DFT results

Calculations on the reaction O-H* + O-GaMe2* → (O)2GaMe* + CH4 (later ligand exchange; following O-H* + GaMe3 → O-GaMe2* + CH4; the grafted Ga is bonded to two O of the surface) on hydroxylated monoclinic-phase HfO2(001) at 7.6 bridging OH per nm² (1.06 nm² cell) with HSE06-D3(BJ)//r2SCAN+rVV10 yield a calculated gap of the thin slab with its surface states (before the step) of 5.11 eV, a highest occupied level of the slab (before the step, relative to vacuum) of -7.05 eV and a lowest unoccupied level of the slab (before the step, relative to vacuum) of -1.94 eV. With HSE06 ΔSCF, we obtain for an Al atom (bonded to 4 O at 1.75 to 1.84 Å; 2.2 Å from the defect's centre; 4.1 Å into the amorphous Al2O3 from the interface at the Ga face (0001) of Al0.25Ga0.75N) at an O vacancy (charge +2; 3.6 Å into the amorphous Al2O3 from the interface at the Ga face (0001) of Al0.25Ga0.75N) in a stack of Al2O3 on Al0.25Ga0.75N(0001) (remark: atoms' shifts narrowly missed their lab check; one small model of the interface; the glass has partly ordered; includes a wider rearrangement of the stack; the frozen core made Al's shifts 12% off in test molecules; includes this model's interface dipole) a core-level Al 2p binding-energy shift (relative to the mean line inside the Al0.25Ga0.75N without the defect) of 2.67 eV.